First-principles data

Compound & Theory & Remark & Thermochemical threshold energy at 0 K [eV] \\
\hline
the gas-phase dissociative electron attachment e⁻ + BH3(AsH3) → BH2(AsH3)⁻ (rearranged) + H & PBE0-D3(BJ)//ωB97X-D3(BJ) & not checked against measurements & 0.54 \\